Computed values

1. Ca3SiO in Imma, orthorhombic: r2SCAN averaged LO-phonon energy ELO 36 meV
2. AgYSrTe2Se in Cmcm, orthorhombic: r2SCAN+rVV10 and r2SCAN averaged LO-phonon energy ELO 21 meV
3. GaInSe3 in Cmc21, orthorhombic: r2SCAN+rVV10 and r2SCAN averaged LO-phonon energy ELO 26 meV
4. CsBi2Br7 in P-1: r2SCAN+rVV10 and r2SCAN averaged LO-phonon energy ELO 17 meV
5. BaCaMgSb2 in Cmc21: r2SCAN+rVV10 and r2SCAN averaged LO-phonon energy ELO 19 meV
6. Zr2Se3S3 in Pm: r2SCAN+rVV10 and r2SCAN averaged LO-phonon energy ELO 31 meV
7. IrSb2 in P21/c, monoclinic: r2SCAN averaged LO-phonon energy ELO 24 meV
8. AgLa3GeS7 in P63, hexagonal: r2SCAN averaged LO-phonon energy ELO 32 meV
9. Mg2BaP2 in P-3m1, trigonal: r2SCAN+rVV10 and r2SCAN averaged LO-phonon energy ELO 35 meV
10. Pd3Sr2O8 in C2/m, monoclinic: r2SCAN averaged LO-phonon energy ELO 51 meV
11. WSrN3 in P1, triclinic: r2SCAN averaged LO-phonon energy ELO 56 meV
12. CuLi2Sb in F-43m, cubic: r2SCAN averaged LO-phonon energy ELO 32 meV